Within DFT (r2SCAN), Y2In4O9 in P-3 is found to have a net magnetization of 0.00 μB per atom.

Sr3Ga2TiO8 (strontium gallium titanium oxide) in Pm, #6 was studied in DFT (r2SCAN), where its net magnetization equals 0.00 μB per atom.

Within DFT (r2SCAN), ThPtAg in P-6m2 is found to have a net magnetization of 0.00 μB per atom.

copper(I) iodide (CuI) in P-3m1, #164 was studied in optB86b-vdW, where its net magnetization equals 0.00 μB per atom.

Within DFT-PBE, the Yb-Ag compound YbAg4 in Pnma, #62 is found to have a net magnetization of 0.00 μB per atom.

Within DFT-PBEsol, LiIrPtAl in F-43m is found to have a net magnetization of 0.00 μB per atom.

Ag3Cl4 (silver chloride) in Pm-3m, #221 was studied in DFT (r2SCAN), where its net magnetization equals 0.00 μB per atom.

Ni2InSb (nickel indium antimonide) in P-6m2, #187 was studied in DFT (r2SCAN), where its net magnetization equals 0.00 μB per atom.

the Cs-Pt-Bi compound CsPt2Bi2 in I4/mmm, #139 was studied in r²SCAN+rVV10, where its net magnetization equals 0.00 μB per atom.

Within hybrid DFT (HSE06), ordered InGa0.5Al0.5O3 in P-6m2, #187 is found to have a net magnetization of 0.00 μB per atom.

Within DFT-PBE, TiRuSn in F-43m is found to have a net magnetization of 0.00 μB per atom.

RbLiS (rubidium lithium sulfide) in Pnma, #62 was studied in DFT (r2SCAN), where its net magnetization equals 0.00 μB per atom.

Within DFT (r2SCAN), DyCd2In in P4/mmm (remark: 4f moments left out) is found to have a net magnetization of 0.00 μB per atom.

Within r²SCAN+D4, Al2ZrTe4Br2 in P-3m1, #164 is found to have a net magnetization of 0.00 μB per atom.

the Ca-Ag-Bi compound CaAgBi in Pnnm, #58 was studied in DFT (r2SCAN), where its net magnetization equals 0.00 μB per atom.

Within DFT (r2SCAN), Li6PbSi (lithium lead silicide) in R-3m, #166 is found to have a net magnetization of 0.00 μB per atom.